Computed values

We ran HSEsol on Pb$_5$STe$_4$ in I4/mmm (pressure: 4.5 GPa) and found that its calculated direct band gap is 0.337 eV.

When Ge$_3$S$_2$Se$_2$Sn in Pm (biaxial ε$_∥$ = -1.5%, (001) plane) is calculated with HSE06@PBE, the calculated band gap is 0.91 eV.